Simulation summary

[HSE06] Ti₂Au₂C (R3̄m): computed Eg = 0.00 eV
[GGA-PBEsol] MgZn₂S₃ (P3̄m1): elastic stiffness constant C33 = 168.0 GPa, elastic stiffness constant C44 = 48.77 GPa, ν_VRH = 0.265, longitudinal wave velocity of the polycrystalline aggregate = 6.152 km/s, vt (polycrystal) = 3.479 km/s, Debye characteristic temperature from elastic data = 453.9 K
[HSE06] KSrI₃ (Cmcm), external pressure of 8 GPa: computed minimum vertical band gap = 4.292 eV
[r²SCAN] MgTaRu2 (Fm-3m): V/N = 15.0 Å³ per atom
[PET-OMat-S+D3(BJ) (machine-learned potential)] ordered Sr₀.₅Ca₀.₅Se₀.₅Te₀.₅ (R3m): compression modulus = 43 GPa
[GGA-PBEsol] B2 NiAl (Pm-3m), +4.5% shear strain between [001] and [110]: lowest optical-branch frequency at the BZ center (negative for an imaginary mode) = 272.6 cm⁻¹
[PET-MAD-S 1.6 (machine-learned potential)] In₄B₂As₃Sb₃ (P3m1): V/N = 26.3 Å³ per atom
[EAM (force field)] Fe4Co5 (I4/mmm): Hill shear modulus = 42.93 GPa, isotropic Young's modulus in the Voigt–Reuss–Hill (VRH) scheme = 117.5 GPa, elastic stiffness constant C11 = 257.7 GPa, elastic stiffness constant C12 = 50.16 GPa, elastic stiffness constant C13 = 137.8 GPa, elastic stiffness constant C33 = 171.2 GPa